r2SCAN+rVV10, against HSE06's band edges gives Ag on the Zn site (Ag_Zn) in ordered ZnTe0.5Se0.5 in P-4m2, #115 a defect's acceptor level, above the valence-band top of 0.22 eV and a defect's deepest level, from the nearer band edge of 0.22 eV. r2SCAN+U ΔSCF, scaled to measurement gives Sr3B2S6 in C2/c an estimated energy of Ce³⁺'s lowest 4f-5d absorption of 2.66 eV. r2SCAN meta-GGA gives the (10-14) surface of Pd2AgAu in R3m a surface energy of 1.2 J/m2. r2SCAN+U predicts that perovskite GdNiO3 in Pnma, #62 has a bulk modulus of 184 GPa. r2SCAN meta-GGA gives MgHf4N5 in C2/m, #12 a density of 11.81 g/cm³, an energy above competing phases of 33 meV/atom, a cohesive energy of 6.92 eV/atom and a states at Fermi level of 0.22 per eV per atom. r2SCAN0 gives Sr4Ca11TiO16 in I4/mmm an energy of formation of -3.1 eV/atom. r2SCAN+rVV10 predicts that Gd3Pd4Si4 in Immm (elements: metals) has an energy of the cheapest swap of two unlike atoms of 1.13 eV. the study of a defect (r2SCAN, against HSE06's band edges) gives an O vacancy (V_O) in MgGeTeO6 in P-31c, #163 a defect's formation energy in mid-gap, under the growth that favours it of 2.25 eV. As measured, SnO (P4/nmm) has a band gap of 0.7 eV (indirect, approximate). HSE06 hybrid DFT gives SnO in Cmce a computed band gap of 2.0 eV. HSE06 hybrid DFT gives BaSbF5 in Pbcm, #57 a computed least direct gap of 6.23 eV and a computed band gap with spin-orbit coupling of 6.09 eV. r2SCANh predicts that Mg8Hg8Si16BiAs31 in P1, #1 has an energy of formation of -0.2 eV/atom. r2SCAN meta-GGA predicts that Fe5Ga3Sn2 in Cmcm has a largest atomic moment of 2.62 μB, a magnetisation of 0.90 T, a size of the spin polarisation at Fermi level of 42 % and a lead of parallel spins over the best other order of 21 meV per magnetic atom.